Calculations on the reaction [C5H7O2]* + Mo(cht)(CO)3 → [C5H7O2]Mo(cht)(CO)2* + CO (Mo(cht)(CO)3 = tricarbonyl(cycloheptatriene)molybdenum) at a full inhibitor layer of acetylacetone (enol) (bound by Hacac + NH2* → C5H7O2* + NH3; 3.4 per nm²), less one molecule per cell, on amorphous Si3N4 with 4.3 NH2 and 4.3 NH per nm² (1.16 nm² cell, gas at 10 Pa) with transition-state theory on r2SCAN+rVV10 (remark: not checked against measurements; an unconfirmed saddle; its edge-sharing tetrahedra may be unusually reactive; one patch of a glass that a learned potential made; the slab has a lower form; with estimated vibrations) yield an Arrhenius Ea of the reaction from the adsorbed state at 250 °C of 1.49 eV, a log10 of the attempt frequency for reaction from the adsorbed state in s⁻¹ at 250 °C of 13.3, a log10 of the forward rate constant from the adsorbed state (s⁻¹) at 250 °C of -1.0, a log10 of the rate constant of the reverse reaction in s⁻¹ at 250 °C of 8.5 and a log10 γ (γ = reaction probability per collision) at 250 °C of -12.4.
With transition-state theory on ωB97M-V//r2SCAN+rVV10, we obtain for the reaction acetone → C3H6O* (in which the surface's O-Si bond parts) on amorphous SiO2 surface with an OH density of 4.1 nm⁻² (1.45 nm² slab cell, gas phase at 10 Pa) (remark: r2SCAN+rVV10 missed its lab check on sticking probabilities; one patch of a glass that a learned potential made; the slab has a lower form; with estimated vibrations) an Arrhenius Ea of the reaction from the adsorbed state at 250 °C of 2.05 eV, a log10 of the forward rate constant from the adsorbed state (s⁻¹) at 250 °C of -8.5, a log10 of the rate constant of the reverse reaction in s⁻¹ at 250 °C of -8.3 and a log10 γ (γ = reaction probability per collision) at 250 °C of -16.0.
With transition-state theory on optB88-vdW//r2SCAN+rVV10, we obtain for the reaction Ru(EtCp)2 → C14H17Ru* + H* (by C-H scission; Ru(EtCp)2 = bis(ethylcyclopentadienyl)ruthenium) at a full inhibitor layer of methanethiol (bound by MeSH → CH3S* + ½ H2; 6.3 per nm²) on pristine Ru(0001) (1.57 nm² slab cell, gas phase at 10 Pa) (remark: not checked against measurements; a spectator ligand has slipped on or left its metal; the inhibitors move aside, over an unknown barrier; with estimated vibrations) an Arrhenius Ea of the reaction from the adsorbed state at 250 °C of 3.27 eV, a log10 of the forward rate constant from the adsorbed state (s⁻¹) at 250 °C of -18.7, a log10 of the rate constant of the reverse reaction in s⁻¹ at 250 °C of 11.2 and a log10 γ (γ = reaction probability per collision) at 250 °C of -31.5.
With transition-state theory on optB88-vdW//r2SCAN+rVV10, we obtain for the reaction HfI4 → HfI3* + I* on bare TiN(100) surface (1.16 nm² slab cell, gas phase at 10 Pa) (remark: r2SCAN+rVV10 missed its lab check on sticking probabilities) an Arrhenius Ea of the reaction from the adsorbed state at 250 °C of 0.99 eV, a log10 of the forward rate constant from the adsorbed state (s⁻¹) at 250 °C of 3.3, a log10 of the rate constant of the reverse reaction in s⁻¹ at 250 °C of 12.3 and a log10 of the forward turnover frequency in s⁻¹ at 250 °C, neglecting the reverse reaction of 3.2.